DFT results

- P2Se2O9 in Cc: r2SCAN meta-GGA elastic stiffness C44 41.8 GPa, elastic stiffness C55 36.4 GPa, elastic stiffness C66 54.9 GPa, elastic stiffness C15 -11.5 GPa, elastic stiffness C25 2.9 GPa, elastic stiffness C35 0.1 GPa
- BiMg2SbO6 in R3: r2SCAN meta-GGA elastic stiffness C15 15.5 GPa